Computed values

Within transition-state theory on r²SCAN+rVV10, the reaction HfI4 → HfI3* + I* at a full inhibitor layer of butanethiol (bound by BuSH → C4H9* + S* + ½ H2; 2.7 per nm²) on bare W(110) (1.48 nm² cell, gas at 10 Pa) (remark: not checked against measurements; from a constrained structure, not a true saddle; the inhibitors move aside, over an unknown barrier; the product can fall back, so it assumes a further step that takes 1 s; the top may be a constrained point on the way into the layer; with estimated vibrations) is found to have a log10 of the net rate per site in s⁻¹ at 150 °C, ignoring competing reactions of -0.8, a log10 of the net rate per site in s⁻¹ at 250 °C, ignoring competing reactions of -1.3 and a log10 of the net rate per site in s⁻¹ at 350 °C, ignoring competing reactions of -3.1.
perovskite-structured SrTiO$_3$ ((001)-oriented film under -0.5% biaxial strain, space group I4cm, pseudocubic axes with a ≤ b, single domain, 0 K, constant strain) was studied in r²SCAN+rVV10 with PBEsol's Born charges and ε∞ (remark: this method missed its lab check; functionals disagree over twofold along one direction; functionals disagree on whether it's polar; the cell is polar, so this may be a frozen ferroelectric's response; omits the quantum motion that keeps real SrTiO3 non-polar), where its lowest principal static dielectric constant equals 202, its intermediate principal static relative permittivity equals 700 and its maximum principal static relative permittivity equals 700.
Within r²SCAN-D4/SMD//B3LYP-D4, the aqueous cleavage of the Si-N bond of SiF3-N(SiH3)2 (a cluster model of silicon nitride) by HF (3 further explicit waters, etchant at 1 mol/L, associative path) (remark: this method missed its lab check; ωB97M-V's Si-N barriers are far below those from measured etch rates) is found to have a Gibbs energy of activation at 25 °C taken as the largest increase from the reactants or any preceding minimum of 30.6 kJ mol⁻¹ and a log10 of the reaction rate per bond in 1/s from the Eyring equation at 25 °C with 1 M etchant of 7.4.
Fe solute in cubic Cu in Fm-3m, No. 225 was studied in PBEsol on r²SCAN geometries (remark: the same calculation in r2SCAN missed its lab check on differences between solutes), where its Q$_{vac}$ (equilibrium, from the most stable site) equals 2.10 eV.